Computed values

[the study of a defect (r²SCAN, against HSE06's band edges)] Cu2ZnSiSe2S2 in No. 5, Nb atom occupying a Cu lattice site (Nb_Cu): ΔEf of the defect at midgap under optimal growth conditions for its formation = 4.09 eV
[DFT-r2SCAN] Ti4N3 in Pm-3m: volume = 10.7 Å³/atom